Relaxed structures from a DFT study of ZrN (Fm-3m); in shear on (001) along [100]

They can include metastable forms, forms that only their symmetry keeps from distorting, and reference structures, such as a clean host or a free molecule. Many lattices were held, and may come from another functional.

The crystal (ZrN), relaxed in r2SCAN with its shear strain held at 1.4% and its other strains free:
{"group": "Immm", "cell": {"a": 3.22, "b": 3.266, "c": 4.586}, "sites": [["N", "2c", 0, 0, 0.5], ["Zr", "2a", 0, 0, 0]]}

The crystal (ZrN), relaxed in r2SCAN with its shear strain held at 3.5% and its other strains free:
{"group": "C2/m", "cell": {"a": 4.586, "b": 4.586, "c": 3.187, "beta": 133.98}, "sites": [["N", "2b", 0, 0.5, 0], ["Zr", "2a", 0, 0, 0]]}

The crystal (ZrN), relaxed in r2SCAN with its shear strain held at 7% and its other strains free:
{"group": "C2/m", "cell": {"a": 4.586, "b": 4.583, "c": 3.132, "beta": 132.91}, "sites": [["N", "2b", 0, 0.5, 0], ["Zr", "2a", 0, 0, 0]]}

The crystal (ZrN), relaxed in r2SCAN with its shear strain held at 10.5% and its other strains free:
{"group": "C2/m", "cell": {"a": 4.588, "b": 4.574, "c": 3.082, "beta": 131.77}, "sites": [["N", "2b", 0, 0.5, 0], ["Zr", "2a", 0, 0, 0]]}

The crystal (ZrN), relaxed in r2SCAN with its shear strain held at 14% and its other strains free:
{"group": "C2/m", "cell": {"a": 4.589, "b": 4.562, "c": 3.034, "beta": 130.57}, "sites": [["N", "2b", 0, 0.5, 0], ["Zr", "2a", 0, 0, 0]]}

The crystal (ZrN), relaxed in r2SCAN with its shear strain held at 17.5% and its other strains free:
{"group": "C2/m", "cell": {"a": 4.586, "b": 4.548, "c": 2.99, "beta": 129.24}, "sites": [["N", "2b", 0, 0.5, 0], ["Zr", "2a", 0, 0, 0]]}

The crystal (ZrN), relaxed in r2SCAN with its shear strain held at 21% and its other strains free:
{"group": "C2/m", "cell": {"a": 4.578, "b": 4.533, "c": 2.951, "beta": 127.77}, "sites": [["N", "2b", 0, 0.5, 0], ["Zr", "2a", 0, 0, 0]]}

The crystal (ZrN), relaxed in r2SCAN with its shear strain held at 24.5% and its other strains free:
{"group": "C2/m", "cell": {"a": 4.568, "b": 4.516, "c": 2.919, "beta": 126.15}, "sites": [["N", "2b", 0, 0.5, 0], ["Zr", "2a", 0, 0, 0]]}

The crystal (ZrN), relaxed in r2SCAN with its shear strain held at 28% and its other strains free:
{"group": "C2/m", "cell": {"a": 4.552, "b": 4.498, "c": 2.898, "beta": 124.33}, "sites": [["N", "2b", 0, 0.5, 0], ["Zr", "2a", 0, 0, 0]]}

The crystal (ZrN), relaxed in r2SCAN with its shear strain held at 35% and its other strains free:
{"group": "C2/m", "cell": {"a": 4.49, "b": 4.466, "c": 2.912, "beta": 119.7}, "sites": [["N", "2b", 0, 0.5, 0], ["Zr", "2a", 0, 0, 0]]}

The crystal (ZrN), relaxed in r2SCAN with its shear strain held at 33.25% and its other strains free:
{"group": "C2/m", "cell": {"a": 4.507, "b": 4.473, "c": 2.899, "beta": 120.96}, "sites": [["N", "2b", 0, 0.5, 0], ["Zr", "2a", 0, 0, 0]]}

The crystal (ZrN), relaxed in r2SCAN with its shear strain held at 31.5% and its other strains free:
{"group": "C2/m", "cell": {"a": 4.525, "b": 4.481, "c": 2.893, "beta": 122.17}, "sites": [["N", "2b", 0, 0.5, 0], ["Zr", "2a", 0, 0, 0]]}

The crystal (ZrN), relaxed in r2SCAN with its shear strain held at 30.36% and its other strains free:
{"group": "C2/m", "cell": {"a": 4.535, "b": 4.486, "c": 2.892, "beta": 122.91}, "sites": [["N", "2b", 0, 0.5, 0], ["Zr", "2a", 0, 0, 0]]}

The crystal (ZrN), relaxed in PBEsol with its shear strain held at 1.4% and its other strains free:
{"group": "Immm", "cell": {"a": 3.197, "b": 3.242, "c": 4.553}, "sites": [["N", "2c", 0, 0, 0.5], ["Zr", "2a", 0, 0, 0]]}

The crystal (ZrN), relaxed in PBEsol with its shear strain held at 3.5% and its other strains free:
{"group": "C2/m", "cell": {"a": 4.553, "b": 4.553, "c": 3.164, "beta": 133.98}, "sites": [["N", "2b", 0, 0.5, 0], ["Zr", "2a", 0, 0, 0]]}

The crystal (ZrN), relaxed in PBEsol with its shear strain held at 7% and its other strains free:
{"group": "C2/m", "cell": {"a": 4.554, "b": 4.551, "c": 3.11, "beta": 132.91}, "sites": [["N", "2b", 0, 0.5, 0], ["Zr", "2a", 0, 0, 0]]}

The crystal (ZrN), relaxed in PBEsol with its shear strain held at 10.5% and its other strains free:
{"group": "C2/m", "cell": {"a": 4.556, "b": 4.542, "c": 3.059, "beta": 131.8}, "sites": [["N", "2b", 0, 0.5, 0], ["Zr", "2a", 0, 0, 0]]}

The crystal (ZrN), relaxed in PBEsol with its shear strain held at 14% and its other strains free:
{"group": "C2/m", "cell": {"a": 4.558, "b": 4.531, "c": 3.011, "beta": 130.61}, "sites": [["N", "2b", 0, 0.5, 0], ["Zr", "2a", 0, 0, 0]]}

The crystal (ZrN), relaxed in PBEsol with its shear strain held at 17.5% and its other strains free:
{"group": "C2/m", "cell": {"a": 4.556, "b": 4.519, "c": 2.966, "beta": 129.31}, "sites": [["N", "2b", 0, 0.5, 0], ["Zr", "2a", 0, 0, 0]]}

The crystal (ZrN), relaxed in PBEsol with its shear strain held at 21% and its other strains free:
{"group": "C2/m", "cell": {"a": 4.55, "b": 4.505, "c": 2.925, "beta": 127.9}, "sites": [["N", "2b", 0, 0.5, 0], ["Zr", "2a", 0, 0, 0]]}

The crystal (ZrN), relaxed in PBEsol with its shear strain held at 24.5% and its other strains free:
{"group": "C2/m", "cell": {"a": 4.541, "b": 4.491, "c": 2.891, "beta": 126.34}, "sites": [["N", "2b", 0, 0.5, 0], ["Zr", "2a", 0, 0, 0]]}

The crystal (ZrN), relaxed in PBEsol with its shear strain held at 28% and its other strains free:
{"group": "C2/m", "cell": {"a": 4.527, "b": 4.475, "c": 2.865, "beta": 124.58}, "sites": [["N", "2b", 0, 0.5, 0], ["Zr", "2a", 0, 0, 0]]}

The crystal (ZrN), relaxed in PBEsol with its shear strain held at 35% and its other strains free:
{"group": "C2/m", "cell": {"a": 4.472, "b": 4.446, "c": 2.862, "beta": 120.18}, "sites": [["N", "2b", 0, 0.5, 0], ["Zr", "2a", 0, 0, 0]]}

The crystal (ZrN), relaxed in PBEsol with its shear strain held at 31.5% and its other strains free:
{"group": "C2/m", "cell": {"a": 4.503, "b": 4.459, "c": 2.854, "beta": 122.52}, "sites": [["N", "2b", 0, 0.5, 0], ["Zr", "2a", 0, 0, 0]]}

The crystal (ZrN), relaxed in RPBE with its shear strain held at 1.4% and its other strains free:
{"group": "Immm", "cell": {"a": 3.243, "b": 3.289, "c": 4.619}, "sites": [["N", "2c", 0, 0, 0.5], ["Zr", "2a", 0, 0, 0]]}

The crystal (ZrN), relaxed in RPBE with its shear strain held at 3.5% and its other strains free:
{"group": "C2/m", "cell": {"a": 4.619, "b": 4.619, "c": 3.21, "beta": 133.98}, "sites": [["N", "2b", 0, 0.5, 0], ["Zr", "2a", 0, 0, 0]]}

The crystal (ZrN), relaxed in RPBE with its shear strain held at 7% and its other strains free:
{"group": "C2/m", "cell": {"a": 4.619, "b": 4.616, "c": 3.155, "beta": 132.91}, "sites": [["N", "2b", 0, 0.5, 0], ["Zr", "2a", 0, 0, 0]]}

The crystal (ZrN), relaxed in RPBE with its shear strain held at 10.5% and its other strains free:
{"group": "C2/m", "cell": {"a": 4.621, "b": 4.605, "c": 3.105, "beta": 131.77}, "sites": [["N", "2b", 0, 0.5, 0], ["Zr", "2a", 0, 0, 0]]}

The crystal (ZrN), relaxed in RPBE with its shear strain held at 14% and its other strains free:
{"group": "C2/m", "cell": {"a": 4.623, "b": 4.593, "c": 3.058, "beta": 130.56}, "sites": [["N", "2b", 0, 0.5, 0], ["Zr", "2a", 0, 0, 0]]}

The crystal (ZrN), relaxed in RPBE with its shear strain held at 17.5% and its other strains free:
{"group": "C2/m", "cell": {"a": 4.62, "b": 4.578, "c": 3.015, "beta": 129.21}, "sites": [["N", "2b", 0, 0.5, 0], ["Zr", "2a", 0, 0, 0]]}

The crystal (ZrN), relaxed in RPBE with its shear strain held at 21% and its other strains free:
{"group": "C2/m", "cell": {"a": 4.61, "b": 4.563, "c": 2.977, "beta": 127.69}, "sites": [["N", "2b", 0, 0.5, 0], ["Zr", "2a", 0, 0, 0]]}

The crystal (ZrN), relaxed in RPBE with its shear strain held at 24.5% and its other strains free:
{"group": "C2/m", "cell": {"a": 4.597, "b": 4.545, "c": 2.948, "beta": 126.0}, "sites": [["N", "2b", 0, 0.5, 0], ["Zr", "2a", 0, 0, 0]]}

The crystal (ZrN), relaxed in RPBE with its shear strain held at 31.5% and its other strains free:
{"group": "C2/m", "cell": {"a": 4.544, "b": 4.509, "c": 2.937, "beta": 121.73}, "sites": [["N", "2b", 0, 0.5, 0], ["Zr", "2a", 0, 0, 0]]}

The crystal (ZrN), relaxed in RPBE with its shear strain held at 35% and its other strains free:
{"group": "C2/m", "cell": {"a": 4.506, "b": 4.489, "c": 2.976, "beta": 119.04}, "sites": [["N", "2b", 0, 0.5, 0], ["Zr", "2a", 0, 0, 0]]}

The crystal (ZrN), relaxed in RPBE with its shear strain held at 28% and its other strains free:
{"group": "C2/m", "cell": {"a": 4.575, "b": 4.526, "c": 2.933, "beta": 124.01}, "sites": [["N", "2b", 0, 0.5, 0], ["Zr", "2a", 0, 0, 0]]}
